| Compound | Symmetry | System | Theory | Remark | Result |
|---|---|---|---|---|---|
| SiMe3(NEt2) adsorbed on amorphous Si2N2O with 1.7 NH2, 3.4 OH and 3.4 NH per nm² | - | adsorbed as the whole molecule, 0.85 per square nanometre | r2SCAN+rVV10 | one small patch, and a learned potential made the glass; the surface is metastable, as it has a lower form | net Bader charge of the adsorbate 0.05 e; vacuum level shift ΔE_vac due to adsorption -0.50 eV |
| gas-phase dissociative ionization e⁻ + GeCl3(NMe2) → GeCl3 + NMe2⁺ + 2 e⁻ | - | - | ωB97M-V//ωB97X-D3(BJ) | not checked against measurements; a ground state's spin is unsure; the ion is taken intact, though it has a lower isomer | thermochemical threshold at 0 K 11.87 eV |
| Si(100)-(2×1) with two Cl per dimer, one on each dimer atom | - | reaction SiCl4 → SiCl3* + Cl* (opening one of the surface's Si-Si bonds), 1.18 nm² slab cell, gas phase at 10 Pa | transition-state theory on HSE06-D3(BJ)//r2SCAN+rVV10 | r2SCAN+rVV10 missed its lab check on sticking probabilities | Arrhenius activation energy of the reaction from the adsorbed state at 250 °C 3.77 eV; log10 of the surface reaction rate constant relative to the adsorbed state, k in s⁻¹, T = 250 °C -24.2; log10(k_−1/s⁻¹) for the reverse step at 250 °C -3.3; log10 of the site-normalized forward reaction rate in s⁻¹ at 250 °C, treating the reaction as irreversible -33.2 |
| monoclinic (P21/c) Hf0.5Zr0.5O2 with Ga on 6.25% of the cation sites and compensating vacancies on 1.56% of the O sites | - | clamped to the polar phase's (001) plane at -3% biaxial strain, in its own lowest orientation, one quasi-random Hf15Zr15Ga2O63 cell | r2SCAN+rVV10 | - | effective coordination number of gallium 5.3; average length of bonds to Ga 1.973 angstrom; effective coordination number of hafnium 6.5; average length of bonds to Hf 2.100 angstrom; effective coordination number of zirconium 6.4; average length of bonds to Zr 2.106 angstrom |
| w-AlN:In with In at 16.7% of cation sites | - | stress-free, one Al40In8N48 SQS, homogeneous ferroelectric reversal along the path through the layered-hexagonal nonpolar reference | HSE06 on r2SCAN+rVV10 geometries | not checked against measurements | energy barrier for polarization reversal 312.6 meV per formula unit |
| bromellite (beryllium oxide) | - | defect pair of interstitial H and interstitial H, charge 0, atom: Be with 1 H at 1.61 Å and 4 O at 1.62 to 1.72 Å, 1.6 Å from the defect | HSE06 ΔSCF on r2SCAN geometries | such values missed their lab check, which had only other elements | Be 1s binding energy shift with respect to the pristine bulk 0.49 eV |
| amorphous SiO2 with 4.1 OH per nm² | - | C atom (in a molecule with no bond to the surface; bonded to 2 H and 2 C; one of 2 alike) of intact adsorbed tricarbonyl(1,3-cyclohexadiene)ruthenium, coverage 0.69 per nm² | PBEsol ΔSCF on r2SCAN+rVV10 geometries | not checked against measurements; one small patch, and a learned potential made the glass; the surface is metastable, as it has a lower form | core-level C 1s binding-energy shift (relative to C bonded to 2 H and 2 C in gaseous Ru(chd)(CO)3) -0.53 eV |
| tetragonal P42/nmc Hf0.5Zr0.5O2 with Gd substituting 18.8% of the cation sites and charge-compensating vacancies on 4.69% of the O sites | - | 0 GPa, Hf13Zr13Gd6O61 quasirandom supercell, single configuration | LDA | not checked against measurements; the tetragonal cell is distorted, and is tetragonal only on average; nearer to cubic than to tetragonal | average ion-clamped dielectric constant ε∞ 5.19 |
| Co(tmeda)Cl adsorbed on Si-terminated CoSi2(111) | - | tmeda: tetramethylethylenediamine | rev-vdW-DF2 | this method missed its lab check; some starts fell apart, so it may be short-lived | formation energy with Co(s), CH4(g), NH3(g), HCl(g) and H2(g) as reference species 3.16 eV |
| ALD surface step N2H4* + Cl* → NH2NH* + HCl* on Mo(110) with 5.3 nm⁻² of preadsorbed Cl | - | periodic surface cell of 1.12 square nanometres | harmonic transition-state theory on RPBE//rev-vdW-DF2 | the layer rearranges into a higher form than its reference, and a lower one may exist | base-10 logarithm of the per-site forward rate constant in s⁻¹ at 200 °C and unit coverages 5.1; base-10 logarithm of the per-site forward rate constant in s⁻¹ at 300 °C and unit coverages 6.7; base-10 logarithm of the per-site forward rate constant in s⁻¹ at 400 °C and unit coverages 7.7 |
| tetragonal (P42/nmc) HfO2 with Er on 6.25% of the cation sites and compensating vacancies on 1.56% of the O sites | - | stress-free, one quasi-random Hf30Er2O63 cell | GGA-PBEsol | not checked against measurements | average ion-clamped dielectric constant ε∞ 5.13 |
| gaseous InH(OH) | - | name: hydrido(hydroxo)indium | binary-encounter-Bethe (BEB) theory on Hartree-Fock orbitals with an ωB97M-V threshold | not checked against measurements | total electron-impact ionization cross section at 70 eV 6.28 Å²; total electron-impact ionization cross section at 100 eV 6.26 Å²; total electron-impact ionization cross section at 200 eV 5.27 Å²; total electron-impact ionization cross section at 500 eV 3.32 Å²; total electron-impact ionization cross section at 1000 eV 2.08 Å² |
| hydroxylated α-Al2O3(0001), with 15.3 bridging OH per nm² | - | Al atom (bonded to 3 C, and to O of the surface) of intact adsorbed AlEt3, coverage 0.73 per nm² | r2SCAN ΔSCF on r2SCAN+rVV10 geometries | its lab check passed, but had no case like this | Al 2p3/2 CLS relative to the substrate component -0.89 eV; initial-state contribution to the Al 2p3/2 core-level shift relative to the substrate peak -0.83 eV; final-state component of the Al 2p3/2 CLS (referenced to the substrate line) -0.06 eV |
| elementary step CH3CO* + O* → CH2CO* + OH* on Ru(10-15) | - | - | optB88-vdW//rev-vdW-DF2 | the same calculation in rev-vdW-DF2 missed its lab check | ETS − EIS, with the reactants adsorbed separately as the initial state 1.28 eV |
| diffusion of the Co self-interstitial along the coincidence interface of B20 CoSi(001) with two sheets of graphene | - | commensurate 4:15 surface cells, θ = 15°, ε(graphene) = 0.8%, -3% | rev-vdW-DF2 | the same calculation in r2SCAN missed its lab check; an idealized interface; not relaxed in its magnetic state; a lower path may exist; the interface was relaxed in a higher electronic state | barrier height for diffusive migration along [010] 0.86 eV; lowest activation energy for migration along the boundary minus that in the bulk -0.36 eV; migration barrier in the easiest direction minus the bulk's, plus the segregation energy -4.24 eV |
| a-In–Ga–Zn–O with cation ratio In:Ga:Zn = 1:3:2 | - | Zn atom (neighbours O at 1.93, 1.96 and 1.98 Å; nearest metal Ga at 2.91 Å; 2.03 Å from the defect) at an O vacancy (charge +1; the missing O was bonded to 2 Ga and 1 Zn; nearest metals Ga at 1.9 Å, Zn at 2.0 Å, Ga at 2.2 Å, Ga at 3.7 Å and Zn at 3.9 Å) | HSE06 on r2SCAN geometries | a learned potential made the glass; this form is never the stable one in HSE06 | integrated s spin density within the atom's PAW sphere 0.028 electrons; p spin population ρp inside the atom's PAW sphere 0.031 electrons; d-projected spin population within the atomic PAW sphere 0.003 electrons |
| substitutional Sn on the Rh site 0.5 Å below the Si-terminated (011) surface of MnP-type RhSi | - | b < a < c setting, Sn relaxes off-site | rev-vdW-DF2 | this method missed its lab check on pure metals; reference state: a whole plane shifted sideways, so it may depend on the slab's size | solute segregation energy (zero at the corresponding site 3.3 Å deep, negative where this site is more stable) -1.72 eV |
| cubic zinc selenide | - | interstitial Ru, optimal growth conditions for doping, Ru at 0 eV on a chemical-potential scale where the pure element is 0 | r2SCAN with HSE06 band edges | a lower state may be missing; the defect may not keep this charge in a larger cell; an unsure finite-size correction; not checked against measurements | formation energy at the VBM for charge state +3 2.06 eV |
| coincidence interface of IrAl(110) with Ta-terminated WC-type TaN(0001) | - | periodic interface cell with 9:16 surface cells, 5.9° between the lattices, TaN strain -0.4% × -4.2% | r2SCAN+rVV10 | the same calculation in r2SCAN missed its lab check; an idealized interface; the partner is strained, as a thick film wouldn't be; its electronic or magnetic state is unsure | adhesion energy 5.39 J/m^2 |
| interstitial O2 molecule in a-InGaZnO of composition In:Ga:Zn = 5:1:6 | - | in the configuration beside a void that for defect charge 0 is triplet-state O2, one oxygen atom having a 2.27 Å bond to zinc and the other no bond to a metal | HSE06 (relaxed in HSE06) | a learned potential made the glass; not checked against measurements, and a related check on crystals missed; one site in one model | charge-state transition level (−2/0) under the CBM 0.55 eV; charge-state transition level (−1/0) under the CBM 0.69 eV; charge-state transition level (−2/−1) under the CBM 0.41 eV |
| beta-silicon nitride | - | defect pair of C substituting for Si and C substituting for N, charge +1, on the N site with 3 Si at 1.73 Å, atom: C with 3 N at 1.50 to 1.55 Å and 1 C at 1.68 Å, part of the defect | HSE06 ΔSCF on r2SCAN geometries | such values missed their lab check | C 1s binding energy minus that of carbon substituting for silicon in charge state 0 -0.20 eV |
| interstitial N2 molecule in a-InGaZnO of composition In:Ga:Zn = 1:2:1 | - | adjacent to a void, where the charge 0 state is an N2 molecule with no metal bound to either N, Fermi energy at the conduction band edge, relative to gaseous N2 | DD-PBE0 | a learned potential made the glass; not checked against measurements; without dispersion; one site in one model | formation energy at charge 0 0.82 eV |
| CsHgBr3 | Pm-3m | r2SCAN structure | LAK + Boltzmann transport with a constant relaxation time | the same calculation in r2SCAN missed its lab check on Hall coefficients for a constant mean free path; without dispersion, so weakly bound layers or chains may lie too far apart; its Fermi surface is small, so slight doping could change this greatly; the mean Hall coefficient's sign depends on the scattering that is assumed | ordinary RH (295 K, B → 0) -320 ×10⁻¹⁰ m³/C |
| gas-phase dissociation Si(vinyl)⁻ → Si + C2H3⁻ | - | - | ωB97M-V//ωB97X-D3(BJ) | not checked against measurements | ΔE_diss(0 K) 3.79 eV |